Computed values

r2SCAN+rVV10 predicts that HBr-adsorbed GaN(10-10) (surface density 1.0 HBr nm⁻², no preadsorbed species) (lateral cell area of 0.99 nm²) has an energy of the highest occupied electronic state in the slab's upper half, with the vacuum level at zero of -6.32 eV and a local LUMO energy in the slab's upper half (vacuum level as zero) of -4.30 eV.

r2SCAN+rVV10 predicts that initially clean anatase TiO2(001) after substitution of 5.5 O atoms per nm², each by 2 Br (lateral cell area of 1.28 nm²) (remark: a rebuilt layer, which a real surface needn't reach; the starting surface has a lower form) has an energy of the highest occupied electronic state in the slab's upper half, with the vacuum level at zero of -7.43 eV and a local LUMO energy in the slab's upper half (vacuum level as zero) of -6.00 eV.

HSE06//r2SCAN+rVV10 gives Ge(111)-H surface (one H on each top Ge atom) at an adsorbed HF coverage of 1.6 per nm² (lateral cell area of 1.25 nm²) (remark: a rebuilt layer, which a real surface needn't reach; r2SCAN+rVV10 missed its lab check on level shifts) an energy of the highest occupied electronic state in the slab's upper half, with the vacuum level at zero of -5.31 eV and a local LUMO energy in the slab's upper half (vacuum level as zero) of -4.10 eV.